DFT results

Task: estimate the PET-OMat-S (machine-learned potential) result for Ag4TiTe4 in I-42m, no. 121.
Answer: average volume per atom 30.1 A^3/atom